compound  system  method  remark  result
surface step CH₃NCCH₂* + O* → CH₃NCCH* + OH* on the (101̄1) face of ruthenium  -  optB88-vdW//rev-vdW-DF2  not checked against measurements  reaction energy for separately adsorbed reactants and products 0.42 eV
elementary step Mo(PF₂)₂(PF₃)₂* + * → Mo(PF₂)(PF₃)₂* + PF₂* on Mo(110)  -  r²SCAN+rVV10//rev-vdW-DF2  this method puts whole depositions too far uphill  reaction energy for separately adsorbed reactants and products 0.20 eV
the reaction NH3* + O* → NH2* + OH* on Rh(111) precovered with 9.9 O per nm²  1.01 nm² cell  r²SCAN+rVV10//rev-vdW-DF2  not checked against measurements; the layer rearranges into a higher form than its reference, and a lower one may exist; the search may have missed a lower arrangement of the layer; the slab's lower magnetic state isn't used  reaction energy for separately adsorbed reactants and products 0.54 eV
a-SiO₂ slab with 4.1 surface OH per nm²  reaction O-[C4H12NSi]* + Ta(NMe2)5 → O-Ta(NMe2)4* + [C4H12NSi]NMe2 (Ta(NMe2)5 = pentakis(dimethylamido)tantalum) at a full inhibitor layer of bis(dimethylamino)dimethylsilane (bound by SiMe2(NMe2)2 + H* → SiC4H12N* + C2H7N; 2.1 per nm²), simulation cell cross-section 1.45 nm²  rev-vdW-DF2//r²SCAN+rVV10  not checked against measurements; one patch of a glass that a learned potential made; the slab has a lower form  ΔE_rxn (separated reactants → adsorbed products) 1.47 eV; ΔE_r for non-interacting reactants going to non-interacting products 0.35 eV
Cu₂O(100) with 5.6 bridging OH/nm² (model of native copper oxide)  reaction HfCl4 → HfCl3* + Cl* at a full inhibitor layer of aniline (bound by aniline + OH* → C6H6N* + H2O; 4.2 per nm²), less one molecule per cell,, simulation cell cross-section 1.43 nm²  HSE06-D3(BJ)//r²SCAN+rVV10  not checked against measurements  ΔE_rxn (separated reactants → adsorbed products) -2.05 eV